formula; symmetry; functional; remark; mixing enthalpy with respect to Fd-3m Pt2Ag and Fd-3m Pt2Cu [meV per atom]
Pt4CuAg; I-4m2; HSEsol+SOC; doubtful: it includes the strain energy of another functional's geometry; 3.330